Calculated properties

PET-MAD-S 1.6 (machine-learned potential) predicts that Lu$_{3}$C$_{2}$ (P$\bar{3}$m1) has a formation energy of -0.55 eV per atom.
MACE-MPA-0 (machine-learned potential) gives Cu$_{2}$Si (R$\bar{3}$m) a formation energy of 0.03 eV per atom.
AM05 predicts that ZnIr$_{3}$Y$_{2}$ (R$\bar{3}$m) has a formation energy of -0.68 eV per atom.
optB86b-vdW gives Ge$_{2}$Si$_{7}$C (R3m) a formation energy of 0.22 eV per atom.
DFT (r2SCAN) gives Co$_{4}$Lu$_{3}$Y (Cm) a formation energy of -0.09 eV per atom.
DFT-PBEsol gives InPd$_{2}$Mg$_{3}$ (P4/mmm) a formation energy of -0.53 eV per atom.
MS-B86bl gives GaZnAgTi (Pmmm) a formation energy of -0.24 eV per atom.
DFT (LDA) gives Ni$_{2}$TiGe (P6$_{3}$/mmc) a formation energy of -0.62 eV per atom.